Calculated properties

crystal, case, theory, remark, ETS − EIS (activation barrier from the start of the path) [eV], ΔE‡ relative to separated reactants [eV]
(101) surface of α-cristobalite SiO2 with 4.9 Q³ silanols per nm², "reaction Sn-O-H* + SiMe3(NMe2) → Sn-O-SiMe3* + HNMe2 (next cycle's ligand exchange; following O-H* + SnCl4 → O-SnCl3* + HCl and then O-SnCl3* + H2O → O-SnCl2(OH)* + HCl and then O-SnCl2(OH)* + H2O → O-SnCl(OH)2* + HCl and then O-SnCl(OH)2* + H2O → O-Sn(OH)3* + HCl; the grafted Sn is bonded to one O and one OH of the surface), 1.63 nm² supercell", rev-vdW-DF2//r2SCAN+rVV10, r2SCAN+rVV10 missed its lab check on barriers; a barrierless path may exist; a higher saddle may lie on the way; the reference surface relaxed to a lower form; the saddle covers only a later part of the step; the starting fragment isn't quite the equation's, 0.69, -0.39